Calculated properties

low-density non-crystalline InGaZnO4 (mass density 4.75 g/cm³), O atom (bonded to 1 Ga and 2 Zn; 2.93 Å from the defect) at interstitial H (charge -1; as a hydroxyl; nearest metals Zn at 2.5 Å, Zn at 2.5 Å, Zn at 3.2 Å, Ga at 3.6 Å and In at 3.6 Å)
functional: r²SCAN
remark: not checked against measurements; a learned potential made the glass; metals trap two of the electrons, and in HSE06 such forms are almost never as stable as charge +1; without the cell's charged background, about 0.2 eV higher per unit of positive charge; with the core hole its sign may differ
initial-state O 1s binding-energy shift (relative to its element's mean in the defect-free film): -0.36 eV
initial-state O 1s binding-energy shift (relative to the same atom without the defect): -0.37 eV